F-substituted H:Si(100)-(2×1) (6.8 F/nm² replacing H, originally one H per dimer atom), recoil ejection of SiF from the surface, outward momentum normal to the surface imparted to the entire SiF moiety, attached via 3 Si–Si bonds with its Si lying 1.51 Å beneath the topmost atom, 1.18 nm² simulation cell, 0 K / r2SCAN (remark: this method missed its lab check on differences between elements' cohesive energies) / single-point removal energy of neutral SiF with no geometry optimization: 6.28 eV